DFT results

Na2PdS2 [Cmc21]; r2SCAN, of the electrons alone; refractive index: 2.466; birefringence: 0.910
TbZn [Pm3̄m]; PBEsol, quasi-harmonic to first order; mean linear thermal expansion from 300 to 1000 K by PBEsol: 12.8 10⁻⁶/K; mean linear thermal expansion at 300 K by PBEsol: 12.3 10⁻⁶/K; mean Grüneisen parameter at 300 K by PBEsol: 1.25; thermal pressure coefficient at 300 K by PBEsol: 2.40 MPa/K
CaInGa [P6₃mc]; r2SCAN; computed band gap: 0.00 eV
ZrICl₄ [C2]; optB86b-vdW; volume: 32.7 Å³/atom
ZrMoP [P-62m]; PBE; spin polarisation of the current, negative for the minority spin: 0.0 %
MgCuGa2 [Cmcm]; r2SCAN, for the best-conducting or the mean polarisation (remark: above a zero of ε1 at 1.62 eV that is too damped to count); energy of the lowest plasmon for the best-conducting or the mean polarisation: 14.29 eV
L12 LaPd₃ [Pm3̄m]; isotropic Eliashberg theory in PBEsol; superconducting temperature by isotropic Eliashberg theory: 0.0 K
1T-HfS2 [P-3m1]; r2SCAN, of the electrons alone, at long wavelengths; birefringence: 0.780; refractive index: 2.737; vs expt.: refractive index = 2.49
Sr2N [P-3m1]; r2SCAN; energy of formation: -0.68 eV/atom
K₂MoSe₄ [Pnma]; r2SCAN+rVV10; volume: 30.4 Å³/atom
Ge2TeSe [R3m]; r2SCAN+rVV10; mean electron mass: 0.21 m_e
Ga2B4P5O20(PO4) [P-4]; r2SCAN; computed band gap: 5.79 eV
LiScF₄ [I4/mcm]; r2SCAN; shear modulus: 40 GPa; Young's modulus: 107 GPa
PtSnTe [Pca2₁]; r2SCAN; density: 10.46 g/cm³; energy above competing phases: -93 meV/atom; cohesive energy: 4.30 eV/atom
LiSbTe [F-43m]; LDA; density: 5.91 g/cm³; states at Fermi level: 0.43 per eV per atom
Y₃Os₈B₆ [Fmmm]; PBE; volume: 13.7 Å³/atom